cadmium selenide (0001) covered by AuGa₂
functional: r2SCAN with HSE06 band edges
remark: this method failed a lab check: a barrier's change between two contacts on one III–V crystal; this method failed a lab check: a barrier's change between two nitrides or other such compounds on Si or Ge
Schottky barrier to the conduction band: -0.161 eV
Schottky barrier to the valence band: 1.58 eV

cobalt monosilicide (110) on tetragonal zirconia(100)
functional: r2SCAN+rVV10 with HSE06 band edges
remark: this method failed a lab check: a barrier's change between two metals on one substrate
Schottky barrier to the conduction band: 1.25 eV
Schottky barrier to the valence band: 4.44 eV

SiGe(001) covered by Sr₅Si₃
functional: r2SCAN with HSE06 band edges
Schottky barrier to the conduction band: 0.132 eV
Schottky barrier to the valence band: 0.903 eV

monolayer ZrSe2 on NbSe2
functional: r2SCAN+rVV10 with HSE06 band edges
remark: this method failed a lab check: a barrier's change between two contacts, against spectra
Schottky barrier to the conduction band: 0.751 eV
Schottky barrier to the valence band: 0.292 eV

aluminum(110) on boron arsenate (100)
functional: r2SCAN+rVV10 with HSE06 band edges
remark: this method failed a lab check: a barrier's change between two metals on one substrate
Schottky barrier to the conduction band: 0.862 eV
Schottky barrier to the valence band: 5.88 eV

Pm-3m TiIr3(100) on Fd-3m ZnGa2O4(100)
functional: r2SCAN+rVV10 with HSE06 band edges
remark: this method failed a lab check: a barrier's change between two metals on one substrate
Schottky barrier to the conduction band: 0.672 eV
Schottky barrier to the valence band: 3.75 eV

silver(111) on gallium fluoride (0001), lattice match 2
functional: r2SCAN+rVV10 with HSE06 band edges
remark: this method failed a lab check: a barrier's change between two metals on one substrate
Schottky barrier to the conduction band: 2.82 eV
Schottky barrier to the valence band: 4.95 eV

Cd₂SeTe(110) covered by zirconium disilicide
functional: r2SCAN with HSE06 band edges
remark: this method failed a lab check: a barrier's change between two contacts on one III–V crystal; this method failed a lab check: a barrier's change between two nitrides or other such compounds on Si or Ge
Schottky barrier to the conduction band: -0.0878 eV
Schottky barrier to the valence band: 1.18 eV

Pm-3m FeRh(100) on Fm-3m CaSe(100)
functional: r2SCAN+rVV10 with HSE06 band edges
remark: this method failed a lab check: a barrier's change between two metals on one substrate
Schottky barrier to the conduction band: 0.658 eV
Schottky barrier to the valence band: 2.19 eV

I4/mcm FeSn2(100) on P63mc GaN(10-10)
functional: r2SCAN+rVV10 with HSE06 band edges
remark: this method failed a lab check: a barrier's change between two metals on one substrate
Schottky barrier to the conduction band: 1.19 eV
Schottky barrier to the valence band: 2.01 eV

YGe₃(010) on barium sulfide (100)
functional: r2SCAN+rVV10 with HSE06 band edges
remark: this method failed a lab check: a barrier's change between two metals on one substrate
Schottky barrier to the conduction band: 1.38 eV
Schottky barrier to the valence band: 1.68 eV

Cmcm TiSi2(010) on Fm-3m SrS(100)
functional: r2SCAN+rVV10 with HSE06 band edges
remark: this method failed a lab check: a barrier's change between two metals on one substrate
Schottky barrier to the conduction band: 0.717 eV
Schottky barrier to the valence band: 2.70 eV

SiGe(001) covered by antimony
functional: r2SCAN with HSE06 band edges
Schottky barrier to the conduction band: 0.538 eV
Schottky barrier to the valence band: 0.497 eV

Mo₃B₂(110) on magnesium oxide (100), lattice match 2
functional: r2SCAN+rVV10 with HSE06 band edges
remark: this method failed a lab check: a barrier's change between two metals on one substrate
Schottky barrier to the conduction band: 2.67 eV
Schottky barrier to the valence band: 4.02 eV

NdZn(110) on zinc fluoride (100)
functional: r2SCAN+rVV10 with HSE06 band edges
remark: this method failed a lab check: a barrier's change between two metals on one substrate; 4f levels left out
Schottky barrier to the conduction band: 0.426 eV
Schottky barrier to the valence band: 5.73 eV

NbIr(110) on SmSF(001)
functional: r2SCAN+rVV10 with HSE06 band edges
remark: this method failed a lab check: a barrier's change between two metals on one substrate; 4f levels left out
Schottky barrier to the conduction band: 0.0845 eV
Schottky barrier to the valence band: 1.95 eV

indium(101) on SrIn₂P₂(0001)
functional: r2SCAN+rVV10 with HSE06 band edges
remark: this method failed a lab check: a barrier's change between two metals on one substrate
Schottky barrier to the conduction band: 0.861 eV
Schottky barrier to the valence band: 0.142 eV

iridium oxide (101) on beryllium oxide (101̄0)
functional: r2SCAN+rVV10 with HSE06 band edges
remark: this method failed a lab check: a barrier's change between two metals on one substrate
Schottky barrier to the conduction band: 6.57 eV
Schottky barrier to the valence band: 3.02 eV

hexagonal niobium nitride (101̄0) on monoclinic gallium oxide (100)
functional: r2SCAN+rVV10 with HSE06 band edges
remark: this method failed a lab check: a barrier's change between two metals on one substrate
Schottky barrier to the conduction band: 0.976 eV
Schottky barrier to the valence band: 3.19 eV

titanium(101̄0) on calcium sulfide (100)
functional: r2SCAN+rVV10 with HSE06 band edges
remark: this method failed a lab check: a barrier's change between two metals on one substrate
Schottky barrier to the conduction band: 0.326 eV
Schottky barrier to the valence band: 3.07 eV

indium(101) on Ba₂NF(101̄4)
functional: r2SCAN+rVV10 with HSE06 band edges
remark: this method failed a lab check: a barrier's change between two metals on one substrate
Schottky barrier to the conduction band: 0.405 eV
Schottky barrier to the valence band: 1.43 eV

tin monosulfide monolayer/PdBi₂ interface
functional: r2SCAN+rVV10 with HSE06 band edges
remark: this method failed a lab check: a barrier's change between two contacts, against spectra
Schottky barrier to the conduction band: 0.805 eV
Schottky barrier to the valence band: 1.33 eV

tetragonal zirconia-structured zirconia(001)–ruthenium aluminide (110) interface
functional: r2SCAN+rVV10 with HSE06 band edges
Schottky barrier to the conduction band: 1.40 eV

barium oxide (001)–iridium(001) interface
functional: r2SCAN+rVV10 with HSE06 band edges
Schottky barrier to the conduction band: 1.90 eV

Gd on CdSe(0001)
functional: r2SCAN with HSE06 band edges
remark: this method failed a lab check: a barrier's change between two contacts on one III–V crystal; this method failed a lab check: a barrier's change between two nitrides or other such compounds on Si or Ge; 4f levels left out
Schottky barrier to the conduction band: -0.0674 eV
Schottky barrier to the valence band: 1.48 eV

P63/mmc Ti(0001) on F-43m BeS(110)
functional: r2SCAN+rVV10 with HSE06 band edges
remark: this method failed a lab check: a barrier's change between two metals on one substrate
Schottky barrier to the conduction band: 1.14 eV
Schottky barrier to the valence band: 2.93 eV

P4/mmm TiAlN2(001) [rock salt (100)] on Pm-3m KMgF3(100), fit 2
functional: r2SCAN+rVV10 with HSE06 band edges
remark: this method failed a lab check: a barrier's change between two metals on one substrate
Schottky barrier to the conduction band: 1.36 eV
Schottky barrier to the valence band: 8.43 eV

corundum-structured alumina(011̄2)–copper(111) interface
functional: r2SCAN+rVV10 with HSE06 band edges
Schottky barrier to the conduction band: 4.11 eV
expt.: Cu on Al2O3 (amorphous): Schottky barrier for electrons = 3.6 eV (ALD film on (100) Si, not crystallized, internal photoemission)

Fm-3m TiN(100) on Fm-3m K2O(111)
functional: r2SCAN+rVV10 with HSE06 band edges
remark: this method failed a lab check: a barrier's change between two metals on one substrate
Schottky barrier to the conduction band: 2.36 eV
Schottky barrier to the valence band: 0.850 eV

Pm-3m ScRh3(100) on Fm-3m CaO(100)
functional: r2SCAN+rVV10 with HSE06 band edges
remark: this method failed a lab check: a barrier's change between two metals on one substrate
Schottky barrier to the conduction band: 2.72 eV
Schottky barrier to the valence band: 2.59 eV

Co₂MnSi(111) on rhombohedral alumina(0001)
functional: r2SCAN+rVV10 with HSE06 band edges
remark: this method failed a lab check: a barrier's change between two metals on one substrate
Schottky barrier to the conduction band: 3.21 eV
Schottky barrier to the valence band: 4.98 eV

NiAs on Cd2SeTe(001)
functional: r2SCAN with HSE06 band edges
remark: this method failed a lab check: a barrier's change between two contacts on one III–V crystal; this method failed a lab check: a barrier's change between two nitrides or other such compounds on Si or Ge
Schottky barrier to the conduction band: 0.108 eV
Schottky barrier to the valence band: 0.989 eV